CaH4O2BrCl in Cm
functional: HSE06
remark: without LO-TO splitting
highest zone-center phonon frequency: 3698 cm-1

Cs2Pb2I2Cl3Br in Amm2, +1.8% shear strain between [100] and [001]
functional: HSE06
remark: without LO-TO splitting
highest zone-center phonon frequency: 213 cm-1

Hf3Si4C7 in R3m, on the lattice of Ti3Si4C7
functional: PBEsol
remark: without LO-TO splitting
highest zone-center phonon frequency: 955 cm-1

YCoAl2 in Cmcm, +1% uniaxial strain along [100]
functional: HSE06
remark: without LO-TO splitting
highest zone-center phonon frequency: 344 cm-1

Mg2PbSnS4 in Pmm2
functional: MACE-MPA-0 (machine-learned potential)
remark: without LO-TO splitting
highest zone-center phonon frequency: 263 cm-1

SbNO in Cc
functional: r²SCAN
remark: without LO-TO splitting
highest zone-center phonon frequency: 887 cm-1

BSe in P-3m1
functional: SevenNet-0+D3(BJ) (machine-learned potential)
remark: doubtful: it relaxed to a cell whose proportions differ from the given one's by over 8%; without LO-TO splitting
highest zone-center phonon frequency: 926 cm-1

TiNi2 in Cmcm
functional: HISS
remark: doubtful; without LO-TO splitting
highest zone-center phonon frequency: 310 cm-1

LN-type zinc metastannate, +2% biaxial strain in the (11-20) plane
functional: r²SCAN
remark: without LO-TO splitting
highest zone-center phonon frequency: 680 cm-1

HgInPSe in R3m
functional: r²SCAN
remark: without LO-TO splitting
highest zone-center phonon frequency: 303 cm-1

SrCaZrPbO6 in R3
functional: PBEsol
remark: without LO-TO splitting
highest zone-center phonon frequency: 692 cm-1

KTlO in R-3m
functional: LDA
remark: without LO-TO splitting
highest zone-center phonon frequency: 380 cm-1